Computed values

When the (0001) D019 MoRh3 surface (P63/mmc) is calculated with r2SCAN meta-GGA, the surface energy is 2.54 J/m².
We ran r2SCAN meta-GGA on the (010) Cs2Te2 surface (Pbam) and found that its surface energy is 0.13 J/m².
We ran r2SCAN meta-GGA on the (01-12) surface of MoAl5 (R-3c) and found that its surface energy is 1.41 J/m².
We ran r2SCAN+rVV10 on the (03-1) In5SnSb3Te surface (P1) and found that its surface energy is 0.53 J/m².